{"compound": "otherwise H-passivated Si(001)-(2×1) surface", "system": "band of the scissor of BH2 bonded to two Si (one mode per cell) at the reacting site after the step B2H6(g) → BH3* + BH3(g) (at the two atoms of one dimer (bare Si and bare Si)), cell covering 2.4 square nanometres", "method": "r2SCAN+rVV10", "remark": "not checked against measurements; this method's intensities are noisy on Si and Ge, and weak ones by twofold or more; the product may have lower forms", "IR intensity per cell from the dynamic dipole normal to the surface [km/mol]": 10}
{"compound": "amorphous SiO2 with 4.1 OH/nm²", "system": "band of the antisymmetric deformation of CH3 bonded to N (mixed with the antisymmetric deformation of CH3 bonded to C; 5 modes per cell) at the reacting site before the step O-H* + O-Hf(NEtMe)3* → (O)2Hf(NEtMe)2* + HNEtMe (earlier: Hf(NEtMe)4 binds at O-H and loses NEtMe as HNEtMe), cell covering 1.5 square nanometres", "method": "PBEsol", "remark": "not checked against measurements; one small patch, and a learned potential made the glass; rough, from few k-points", "in-plane infrared intensity I_x + I_y per cell [km/mol]": 48}